Computed values

F-terminated Si(100)-(2×1) (one F per dimer atom), C atom (bonded to H, N and C; one of 2 alike) of intact adsorbed pyridine, adsorption density 0.85 nm⁻² by r2SCAN ΔSCF on r2SCAN+rVV10 geometries (remark: not checked against measurements; at best metastable, as a reacted form is lower) -> initial-state part of the C 1s shift (relative to C bonded to H, N and C in gaseous pyridine) 2.99 eV
Si(001)-(2×1):H, reaction Si2H6(g) + H* → Si2H5* + H2(g) (exchange with a surface group; the molecule's Si atom gives one of its own H atoms to the leaving group, and takes the surface's) at a surface Ge atom next to Ge, A = 2.36 nm² per surface cell by r2SCAN+rVV10 (remark: not checked against measurements) -> surface reaction barrier from the adsorbed reactant, E_act 2.18 eV, saddle-point energy relative to the separated reactants 1.84 eV, reverse barrier from the adsorbed products 2.32 eV, energetic span δE, max(Ej − Ei) with state j after state i, desorption included 2.18 eV
a vacancy of Ti in amorphous Ti38B25N37, mean over sites by RPBE on r2SCAN geometries (remark: not checked against measurements; a learned potential made the glass; sites were chosen for an easy hop of the host's atom) -> ΔEf relative to bulk titanium 2.74 eV
pristine ruthenium (0001) substrate, B atom (in BCl2; bonded to 2 Cl, and to 3 Ru of the surface) of the adsorbed product of the step BCl3 → BCl2* + Cl*, adsorption density 0.99 nm⁻² by r2SCAN on r2SCAN+rVV10 geometries (remark: the product may have lower forms) -> ground-state q_Bader(B) 0.91 e, Q_Bader of B (final state, incl. core-hole charge) -0.14 e, number of electrons gained by the adsorbate on core-hole formation from Bader analysis, which overestimates the charge transfer 1.32
unsupported ultrathin film of alpha-phase Al₂O₃ (corundum, R3̄c) consisting of 8 cation layers parallel to (011̄2), Miller indices referred to a 4.8 × 4.8 × 13.0 Å cell, 1 HCl adsorbed per 24 Å² surface cell on each side by PBEsol on r2SCAN+rVV10 geometries (remark: not checked against measurements; sensitive to the arrangement of H) -> absolute electrostatic potential energy difference between the vacuum regions on either side of the slab 0.00 eV
amorphous InGaZnO4 (cooled at 270 K/ps), Zn atom (neighbours O at 1.91, 1.97, 1.97 and 2.11 Å; nearest metal Ga at 2.79 Å), defect-free, quenched sample 5 by r2SCAN ΔSCF (remark: not checked against measurements; a learned potential made the glass) -> XPS chemical shift ΔEb of the Zn 2p level relative to its mean in the defect-free film -0.07 eV
Si nitride Si-N scission by H₃PO₄ (Si(NH₂)₂(OH)-NH₂ cluster, aqueous phase), 3 additional explicit water molecules, 1 M etchant, associative mechanism by ωB97M-V/C-PCM//B3LYP-D4 (remark: this method missed its lab check; ωB97M-V's Si-N barriers are far below those from measured etch rates) -> ΔG‡(25 °C, largest rise from reactants or any earlier minimum) 40.3 kJ mol⁻¹, log10 of the Eyring rate constant per bond (s⁻¹) at 25 °C and 1 M etchant 5.7
atomic Cl adsorbed on bare bixbyite In2O3(111), coverage 0.56 per nm² by RPBE-D3//r2SCAN+rVV10 (remark: not checked against measurements) -> adsorption energy E_ads (negative = exothermic) -1.69 eV, adsorption energy using one-half the total energy of free Cl₂ as the zero -0.39 eV
gas-phase DI process e⁻ + MnO(OH) → 2e⁻ + MnO⁺ + OH by CCSD(T)//ωB97X-D3(BJ) (remark: not checked against measurements) -> minimum energy thermochemically required for the reaction at 0 K 12.40 eV
the reaction CH3CH2OH* → CH3CHOH* + H* on W(110) by harmonic transition-state theory on optB88-vdW//rev-vdW-DF2 (remark: the same calculation in rev-vdW-DF2 missed its lab check on barriers) -> log10 of the forward rate constant in s⁻¹ at 200 °C 5.6, log10 of the forward rate constant in s⁻¹ at 300 °C 6.7, log10 of the forward rate constant in s⁻¹ at 400 °C 7.5, 300 °C reverse rate constant per site at unit coverages, log10(k/s⁻¹) 3.0, log10 of the reactive sticking probability at 300 °C -1.2
Mo(110)/Mo₂O₅/Mo(110) heterostructure with bcc Mo and a melt-and-quench Mo₂O₅ layer of about 7 Å, lowest total energy among 3 small samples, stack order bottom → top, close-packed rows aligned parallel by r2SCAN + Landauer transport (remark: this method missed its lab check on sharp joins of pure metals; a learned potential made the glass; the film has reacted with the leads) -> spin-up RA product 15.2 fΩ m², spin-down RA product 17.0 fΩ m²
substrate-free HfO₂ film with a thickness of 6 cation layers, cut parallel to the (001) plane of the polar Pca21 crystal, polarized along c, with F⁻ and H⁺ adsorbed on the positive and negative surfaces respectively, each at a coverage of 1 per 26 Å² by r2SCAN+rVV10 (remark: not checked against measurements) -> average bond length of 2-fold coordinated O at the negative polar surface 2.00 angstrom, mean Bader charge on O atoms coordinated to 2 cations on the negatively poled surface -1.25 e, average bond length of 3-fold coordinated O at the negative polar surface 2.16 angstrom, mean Bader charge on O atoms coordinated to 3 cations on the negatively poled surface -1.35 e, d_avg(OH–cation) for 2-fold coordination at the negative polar surface 2.16 angstrom, average net Bader charge of 2-fold cation-coordinated OH at the negative polar surface -0.68 e